formula	system	theory	remark	¹¹⁵In isotropic hyperfine coupling constant [MHz]	smallest-magnitude eigenvalue of the In-115 hyperfine matrix [MHz]	second-strongest principal hyperfine coupling to the indium-115 nucleus [MHz]	¹¹⁵In hyperfine interaction along the principal axis of strongest coupling [MHz]
amorphous In-Ga-Zn-O (In:Ga:Zn = 4:1:1)	In atom (neighbours O at 2.04, 2.08, 2.15, 2.17 and 2.19 Å; nearest metal Ga at 2.99 Å; 4.38 Å from the defect) at an O vacancy with one H 3.5 Å away (charge 0; as H on metal; the missing O was bonded to 2 In, 1 Ga and 1 Zn; the metals nearest to the vacant site are Zn at 1.9 Å, In at 1.9 Å, Zn at 2.7 Å, In at 2.7 Å and In at 3.5 Å)	r2SCAN meta-GGA	not checked against measurements; a learned potential made the glass; it may ionize in a larger cell; this method's Ga and In couplings were 30 to 70% too small in two measured radicals; the isotropic part lacks core polarization; this form is never the stable one in HSE06	67.7	66.4	66.6	70.1
indium zinc oxide (amorphous, 1 In per 5 Zn)	In atom (neighbours O at 2.18, 2.18, 2.19, 2.19, 2.21 and 2.27 Å; nearest metal Zn at 3.11 Å; 6.16 Å from the defect) at an O vacancy holding one H (charge 0; as H on metal; the missing O was bonded to 1 In and 3 Zn; nearest metals Zn at 1.9 Å, Zn at 2.2 Å, Zn at 2.2 Å, In at 2.7 Å and Zn at 3.1 Å)	HSE06 on r²SCAN geometries	not checked against measurements; a learned potential made the glass; it may ionize in a larger cell; this method's Ga and In couplings were 30 to 70% too small in two measured radicals; the isotropic part lacks core polarization; this form is never the stable one in HSE06	64.0	62.5	62.7	66.8
amorphous In-Ga-Zn-O (In:Ga:Zn = 3:2:1)	In atom (neighbours O at 2.06, 2.16, 2.21, 2.29, 2.35, 2.40 and 2.48 Å; nearest metal Zn at 2.88 Å; 4.09 Å from the defect) at an O vacancy holding one H (charge 0; as H on metal; the missing O was bonded to 4 In; nearest metals In at 2.1 Å, In at 2.1 Å, In at 2.1 Å, In at 2.6 Å and In at 2.9 Å)	r2SCAN meta-GGA	not checked against measurements; a learned potential made the glass; it may ionize in a larger cell; this method's Ga and In couplings were 30 to 70% too small in two measured radicals; the isotropic part lacks core polarization; this form is never the stable one in HSE06	138	135	135	143
amorphous In-Ga-Zn-O (In:Ga:Zn = 3:1:1)	In atom (neighbours O at 2.10, 2.15, 2.16, 2.20, 2.25 and 2.32 Å; nearest metal In at 3.14 Å; 4.61 Å from the defect) at an O vacancy holding one H (charge 0; as H on metal; the missing O was bonded to 1 In and 3 Zn; nearest metals Zn at 2.0 Å, Zn at 2.0 Å, In at 2.2 Å, Zn at 2.8 Å and In at 3.0 Å)	r2SCAN meta-GGA	not checked against measurements; a learned potential made the glass; it may ionize in a larger cell; this method's Ga and In couplings were 30 to 70% too small in two measured radicals; the isotropic part lacks core polarization; this form is never the stable one in HSE06	95.0	91.0	91.0	103
indium zinc oxide (amorphous, 5 In per 1 Zn)	In atom (neighbours O at 2.12, 2.18, 2.19, 2.26, 2.31 and 2.46 Å; nearest metal In at 3.40 Å; 4.68 Å from the defect) at an O vacancy with one H 2.6 Å away (charge 0; as H on metal; the missing O was bonded to 3 In; the metals nearest to the vacant site are In at 2.0 Å, In at 2.1 Å, In at 2.3 Å, Zn at 3.3 Å and Zn at 3.3 Å)	r2SCAN meta-GGA	not checked against measurements; a learned potential made the glass; it may ionize in a larger cell; this method's Ga and In couplings were 30 to 70% too small in two measured radicals; the isotropic part lacks core polarization; this form is never the stable one in HSE06	101	99.0	99.0	103
low-density a-InGaZnO₄ (ρ = 5.53 g/cm³)	In atom (neighbours O at 2.10, 2.15, 2.26 and 2.49 Å; H at 2.44 Å; nearest metal Zn at 2.72 Å; 2.27 Å from the defect) with the most spin in its sphere at an O vacancy holding one H (charge 0; as H on metal; the missing O was bonded to 1 In, 1 Ga and 1 Zn; nearest metals Ga at 1.7 Å, Zn at 2.2 Å, In at 2.3 Å, Ga at 2.8 Å and Ga at 3.3 Å)	LAK on r²SCAN geometries	not checked against measurements; a learned potential made the glass; it may ionize in a larger cell; the isotropic part lacks core polarization; this form is never the stable one in HSE06	7401	7336	7338	7529
amorphous In-Ga-Zn-O (In:Ga:Zn = 4:2:3)	In atom (neighbours O at 2.06, 2.07, 2.10, 2.15 and 2.34 Å; nearest metal Ga at 2.97 Å; 4.13 Å from the defect) at an O vacancy with one H 3.1 Å away (charge 0; as H on metal; the missing O was bonded to 1 In, 1 Ga and 2 Zn; the metals nearest to the vacant site are Zn at 1.9 Å, In at 2.2 Å, In at 2.4 Å, Ga at 2.7 Å and Ga at 3.4 Å)	r2SCAN meta-GGA	not checked against measurements; a learned potential made the glass; it may ionize in a larger cell; this method's Ga and In couplings were 30 to 70% too small in two measured radicals; the isotropic part lacks core polarization; this form is never the stable one in HSE06	133	129	130	139
am-In₂O₃	In atom (neighbours O at 2.04, 2.10, 2.10 and 2.32 Å; nearest metal In at 3.16 Å; 1.62 Å from the defect) at an O vacancy with one H 3.3 Å away (charge 0; as H on metal; the missing O was bonded to 3 In; the metals nearest to the vacant site are In at 1.6 Å, In at 2.1 Å, In at 2.4 Å, In at 3.1 Å and In at 3.8 Å)	LAK on r²SCAN geometries	not checked against measurements; a learned potential made the glass; the isotropic part lacks core polarization; this form is never the stable one in HSE06	1239	1183	1187	1345
indium gallium oxide (amorphous, 1 In per 2 Ga)	In atom (neighbours O at 2.04, 2.05, 2.08 and 2.13 Å; nearest metal Ga at 3.12 Å; 5.6 Å from the defect) at an O vacancy (charge +1; the missing O was bonded to 1 In and 2 Ga; nearest metals Ga at 2.0 Å, In at 2.0 Å, Ga at 2.5 Å, Ga at 3.0 Å and Ga at 3.4 Å)	r2SCAN meta-GGA	not checked against measurements; a learned potential made the glass; this method's Ga and In couplings were 30 to 70% too small in two measured radicals; the isotropic part lacks core polarization; this form is never the stable one in HSE06	89.4	87.8	88.2	92.4
amorphous In-Ga-Zn-O (In:Ga:Zn = 2:3:1)	In atom (neighbours O at 2.07, 2.09 and 2.12 Å; nearest metal Ga at 3.09 Å; 2.63 Å from the defect) with the most spin in its sphere at an O vacancy holding one H (charge 0; as H on metal; the missing O was bonded to 1 In and 2 Ga; nearest metals Ga at 1.8 Å, Ga at 2.0 Å, In at 2.5 Å, In at 2.6 Å and Ga at 3.5 Å)	r2SCAN meta-GGA	not checked against measurements; a learned potential made the glass; it may ionize in a larger cell; this method's Ga and In couplings were 30 to 70% too small in two measured radicals; the isotropic part lacks core polarization; this form is never the stable one in HSE06	4943	4893	4894	5044
amorphous In-Ga-Zn-O (In:Ga:Zn = 1:3:2)	In atom (neighbours O at 2.04, 2.15, 2.18, 2.20, 2.24 and 2.36 Å; nearest metal Ga at 2.92 Å; 3.67 Å from the defect) at an O vacancy (charge +1; the missing O was bonded to 3 Ga; nearest metals Ga at 2.1 Å, Ga at 2.5 Å, Ga at 2.6 Å, Zn at 2.7 Å and Ga at 3.5 Å)	LAK on r²SCAN geometries	not checked against measurements; a learned potential made the glass; the isotropic part lacks core polarization; this form is never the stable one in HSE06	52.6	50.1	50.5	57.2
amorphous In-Ga-Zn-O (In:Ga:Zn = 1:3:6)	In atom (neighbours O at 2.03, 2.06, 2.10 and 2.13 Å; nearest metal Zn at 2.96 Å; 4.64 Å from the defect) at an O vacancy holding one H (charge 0; as H on metal; the missing O was bonded to 1 Ga and 3 Zn; nearest metals Zn at 1.6 Å, Ga at 1.8 Å, Zn at 2.2 Å, Zn at 2.7 Å and Zn at 3.5 Å)	r2SCAN meta-GGA	not checked against measurements; a learned potential made the glass; this method's Ga and In couplings were 30 to 70% too small in two measured radicals; the isotropic part lacks core polarization; this form is never the stable one in HSE06	213	210	210	220
indium gallium oxide (amorphous, 1 In per 1 Ga)	In atom (neighbours O at 2.15, 2.15, 2.16, 2.19, 2.25 and 2.27 Å; nearest metal Ga at 3.24 Å; 3.62 Å from the defect) at an O vacancy with one H 3.4 Å away (charge 0; as H on metal; the missing O was bonded to 3 In and 1 Ga; the metals nearest to the vacant site are In at 1.6 Å, Ga at 2.2 Å, In at 2.3 Å, In at 3.3 Å and Ga at 3.6 Å)	HSE06 on r²SCAN geometries	not checked against measurements; a learned potential made the glass; this method's Ga and In couplings were 30 to 70% too small in two measured radicals; the isotropic part lacks core polarization; this form is never the stable one in HSE06	29.8	27.8	28.0	33.8
amorphous In-Ga-Zn-O (In:Ga:Zn = 1:1:2)	In atom (neighbours O at 2.10, 2.11, 2.12, 2.14 and 2.36 Å; nearest metal Ga at 3.22 Å; 4.22 Å from the defect) at an O vacancy with one H 3.6 Å away (charge 0; as H on metal; the missing O was bonded to 1 In, 1 Ga and 2 Zn; the metals nearest to the vacant site are In at 2.0 Å, In at 2.0 Å, Zn at 2.1 Å, Ga at 2.6 Å and Zn at 3.3 Å)	LAK on r²SCAN geometries	not checked against measurements; a learned potential made the glass; it may ionize in a larger cell; the isotropic part lacks core polarization; this form is never the stable one in HSE06	141	139	139	145
amorphous In-Ga-Zn-O (In:Ga:Zn = 2:1:1)	In atom (neighbours O at 2.05, 2.12, 2.12 and 2.14 Å; nearest metal Ga at 2.97 Å; 1.92 Å from the defect) at an O vacancy with one H 3.2 Å away (charge 0; as H on metal; the missing O was bonded to 2 Ga and 1 Zn; the metals nearest to the vacant site are Ga at 1.8 Å, In at 1.9 Å, Zn at 1.9 Å, Ga at 3.2 Å and Ga at 3.3 Å)	LAK on r²SCAN geometries	not checked against measurements; a learned potential made the glass; the isotropic part lacks core polarization; this form is never the stable one in HSE06	674	626	632	765
indium gallium oxide (amorphous, 3 In per 1 Ga)	In atom (neighbours O at 2.08, 2.12, 2.15, 2.20 and 2.43 Å; nearest metal Ga at 3.12 Å; 2.33 Å from the defect) at an O vacancy with one H 2.6 Å away (charge 0; as H on metal; the missing O was bonded to 2 In and 1 Ga; the metals nearest to the vacant site are Ga at 1.9 Å, In at 2.3 Å, In at 2.3 Å, Ga at 3.0 Å and In at 3.4 Å)	r2SCAN meta-GGA	not checked against measurements; a learned potential made the glass; this method's Ga and In couplings were 30 to 70% too small in two measured radicals; the isotropic part lacks core polarization; this form is never the stable one in HSE06	208	198	199	226